DFT-HSE06 gives fluorite-type Sn2Pt [Fm-3m, cubic] (remark: doubtful) a density of states within about 0.4 eV of the Fermi level of 0.365 states/eV per atom.

DFT-PBEsol predicts that AlIn2BAs4 [Amm2, orthorhombic] has a lowest optical phonon at the zone centre (negative if imaginary) of 41.35 cm⁻¹.